Simulation summary

crystal; system; theory; remark; mean length of its O-Si bonds to the surface (before the kick) [Å]; pre-kick Bader charge of the kicked O [e]; average Bader charge on the bonded Si neighbours prior to recoil [e]
amorphous SiO2 with 1.4 free OH per nm²; recoil ejection of O from the surface, kick along the outward normal to the O atom, which has 2 O-Si bonds to the surface and lies 0.64 Å below the highest atom, 1.45 nm² cell at 0 K; r²SCAN; a learned potential made the glass; 1.67; -1.60; 3.21